Calculated properties

With r2SCAN+rVV10, we obtain for SbTe in P-3m1 a compression modulus of 33 GPa.
Calculations on CsTaI6 in C2/c with r2SCAN+rVV10 yield a modulus of rigidity of 8 GPa and an E-modulus of 21 GPa.